Task: estimate the r2SCAN+rVV10 result for Nb2PdSe4S2 (C2/m).
Answer: nearest neighbours (Pd–S) 2.33 Å, nearest neighbours (Pd–Se) 2.46 Å, nearest neighbours (Nb–S) 2.48 Å and nearest neighbours (Nb–Se) 2.62 Å

Q: What does r2SCAN give for CoIr (Pnma, no. 62)?
A: The formation energy is 0.05 eV per atom.

Task: estimate the HSE06 result for TiPtSi (Pnma, no. 62).
Answer: calculated band gap with spin-orbit coupling 0.00 eV

Task: estimate the r2SCAN result for HfPtZn2 (Cmcm, no. 63) (remark: metallic, and in good metals electrons carry most of the heat).
Answer: bulk over shear modulus 2.67, longitudinal sound speed 4.08 km/s, transverse sound speed 2.04 km/s, mean sound speed 2.29 km/s, Debye temperature 269 K and minimum lattice thermal conductivity 0.71 W/(m K)

Q: What does r2SCAN give for SrAg5Sn2 (Immm)?
A: The plasma frequency is 4.92 eV, the rms Fermi velocity is 7.50 ×10⁵ m/s, the resistivity times mean free path is 16.1 ×10⁻¹⁶ Ω m², the lowest plasma frequency is 4.67 eV, the highest plasma frequency is 5.11 eV and the resistivity times mean free path along best axis is 14.7 ×10⁻¹⁶ Ω m².

Q: What does r2SCAN+U give for Fe3O4F2 (C2/m, no. 12)?
A: The bulk modulus is 158 GPa.

Task: estimate the r2SCAN result for Y2Cr4Si3C3 (C2/c, no. 15).
Answer: net magnetic moment 0.00 μB per atom

Task: estimate the r2SCAN result for GdRuGe (Pnma, no. 62).
Answer: net magnetic moment 2.44 μB per atom

Q: What does r2SCAN give for YPt4 (Imma)?
A: The states at the Fermi level is 0.64 per eV per atom.

Task: estimate the r2SCAN result for Sc5Ta (Amm2, no. 38).
Answer: log moment slope with log volume 0.18 and hydrostatic bulk modulus 70.6 GPa

Q: What does r2SCAN+rVV10 give for Cs2Ge3Br8 (C2/m, no. 12)?
A: The electrons per atom (filled shells, Cs 5p) is 6.0, the band centre from the valence band top (filled shells, Cs 5p) is -7.49 eV, the electrons per atom (filled shells, Ge 4s) is 2.0, the band centre from the valence band top (filled shells, Ge 4s) is -5.94 eV, the electrons per atom (filled shells, Ge 4p) is 1.6 and the electrons per atom (filled shells, Br 4p) is 5.4.

Q: What does r2SCAN+U+rVV10 shifted to the HSE06 gap give for HgMnBr3 (C2/m, no. 12)?
A: The refractive index at long wavelengths is 2.17, the electronic permittivity is 4.69, the refractive index at 589 nm is 2.28, the birefringence at long wavelengths is 0.382, the birefringence at 589 nm is 0.501 and the Abbe number is 13.

Q: What does r2SCAN give for Nd2Ti2O7 (P21) (remark: 4f levels left out)?
A: The calculated least direct gap is 3.38 eV.

Task: estimate the r2SCAN+U result for MgCrPuO6 (P-31c, no. 163).
Answer: volume 11.0 Å³ per atom

Q: What does r2SCAN + spin-orbit coupling give for Co2NiGe (I4/mmm, no. 139)?
A: The orbital moments (spins along c, Co) is 0.065 μB, the orbital moments (spins along c, Ni) is 0.021 μB, the orbital moments (spins along a, Co) is 0.068 μB and the orbital moments (spins along a, Ni) is 0.031 μB.

Task: estimate the r2SCAN+rVV10 result for Cs8Au4HBr3 (R-3m, no. 166).
Answer: electrons per atom (filled shells, Br 4p) 5.8 and band centre from the valence band top (filled shells, Br 4p) -2.38 eV

Q: What does r2SCAN give for Li3NdTm2Se6 (C2/m, no. 12) (remark: 4f levels left out)?
A: The energy above hull is 5 meV/atom and the density is 5.80 g/cm³.

Task: estimate the r2SCAN result for Zr5S2 (C2/c).
Answer: nearest neighbours (Zr–S) 2.55 Å

Task: estimate the r2SCAN+U result for MnHfTaO6 (P4_2nm, no. 102).
Answer: quadrupole coupling size (Hf) 1536 MHz, highest NQR line (Hf) 329 MHz, field gradient Vzz (Ta) -25.9 ×10²¹ V/m², field gradient's asymmetry (Ta) 0.36, quadrupole coupling size (Ta) 1988 MHz and highest NQR line (Ta) 420 MHz

Task: estimate the r2SCAN result for PtCrO4 (I4_1md, no. 109).
Answer: bulk over shear modulus 2.60, longitudinal sound speed 6.73 km/s, transverse sound speed 3.39 km/s, mean sound speed 3.80 km/s, Debye temperature 523 K and minimum lattice thermal conductivity 1.6 W/(m K)

Task: estimate the r2SCAN+rVV10 result for BaIn3Bi (I4mm).
Answer: colour CIELAB (L*) 82, colour CIELAB (a*) 1, colour CIELAB (b*) 1 and colour CIELAB (C*) 2

Task: estimate the HSE06 result for Cs4BiPa3O12 (Im-3m, no. 229).
Answer: calculated band gap 2.27 eV

Q: What does r2SCAN+U give for K2MnCl4F2 (C2/m)?
A: The calculated least direct gap is 1.38 eV.

Task: estimate the r2SCAN result for CuCrTiS4 (Pnma, no. 62).
Answer: calculated band gap 0.49 eV

Task: estimate the r2SCAN result for Sr5Ag4Zn (P4/mmm, no. 123).
Answer: resistivity times mean free path along worst axis 17.5 ×10⁻¹⁶ Ω m²

Q: What does r2SCAN give for YFe2Si3 (Cmcm, no. 63)?
A: The mean spins with what they induce (Fe) is 1.37 μB.

Task: estimate the HSE06 result for YScRuSi2 (I-4m2).
Answer: calculated band gap 0.00 eV

Task: estimate the r2SCAN result for Y8CN3S4 (R-3m, no. 166).
Answer: field gradient Vzz (C) 0.24 ×10²¹ V/m², field gradient's asymmetry (C) 0.00, field gradient Vzz (N) -0.34 ×10²¹ V/m², field gradient's asymmetry (N) 0.33, quadrupole coupling size (N) 0.166 MHz and highest NQR line (N) 0.139 MHz

Task: estimate the r2SCAN result for Lu3Os (Pnma).
Answer: elastic constant (C11) 119 GPa, elastic constant (C12) 59.4 GPa, elastic constant (C13) 64.9 GPa, elastic constant (C22) 131 GPa, elastic constant (C23) 47.5 GPa and elastic constant (C33) 114 GPa

Q: What does r2SCAN give for Y3Zn4In2 (C2/m, no. 12)?
A: The formation energy is -0.51 eV per atom.

Q: What does r2SCAN give for Mg2Co3P (P6_3/mmc, no. 194)?
A: The net magnetic moment is 0.00 μB per atom.

Q: What does r2SCAN + spin-orbit coupling give for NaLiTa2Se4 (P-3m1, no. 164)?
A: The valence spin splitting is 0.00 meV, the valence spin splitting coefficient α is 0.00 eV Å, the conduction spin splitting is 0.00 meV and the conduction spin splitting coefficient α is 0.00 eV Å.